## rhodochrosite (MnCO3) (R-3c), -3% biaxial strain in the (0001) plane
DFT (PBE) results
out-of-plane strain normal to (0001): 3.521 %

## trigonal TaWN$_2$ (P3m1), biaxially strained by +0.8% in the (0001) plane
DFT (PBE) results
out-of-plane strain normal to (0001): -0.702 %

## trigonal ordered CdSe$_{0.625}$Te$_{0.375}$ (P3m1), biaxially strained by -1% in the (0001) plane
DFT (PBEsol) results
out-of-plane strain normal to (0001): 0.906 %

## trigonal Ag$_3$In (P$\bar{3}$m1), biaxially strained by +2.4% in the (0001) plane
r2SCAN meta-GGA results
out-of-plane strain normal to (0001): -1.900 %

## rhombohedral double perovskite Ba$_2$BiTaO$_6$, biaxially strained by +1% in the (0001) plane
DFT (PBE) results
out-of-plane strain normal to (0001): -0.906 %

## rhombohedral Bi$_2$InSbTe$_6$ (R3m), biaxially strained by -2.4% in the (0001) plane
PBE+D3(BJ) results
out-of-plane strain normal to (0001): 2.705 %

## alpha-NaS, biaxially strained by +0.8% in the (0001) plane
DFT (PBE) results
out-of-plane strain normal to (0001): -0.266 %

## Hf2W2AlC3 (P-3m1), -3% biaxial strain in the (0001) plane
r2SCAN meta-GGA results
out-of-plane strain normal to (0001): 2.014 %

## trigonal InGaAlN$_3$ (P3m1), biaxially strained by +1.5% in the (0001) plane
DFT (PBEsol) results
out-of-plane strain normal to (0001): -0.853 %

## alpha-Ge$_3$N$_4$, biaxially strained by +1% in the (0001) plane
r2SCAN meta-GGA results
out-of-plane strain normal to (0001): -0.598 %

## rhombohedral ordered In$_{0.5}$Ga$_{0.5}$P$_{0.5}$As$_{0.5}$ (R3m), biaxially strained by -1% in the (0001) plane
DFT (PBEsol) results
out-of-plane strain normal to (0001): 0.548 %

## rhombohedral Zr$_3$Ge$_3$N$_8$ (R3), biaxially strained by +2% in the (0001) plane
r2SCAN meta-GGA results
out-of-plane strain normal to (0001): -1.052 %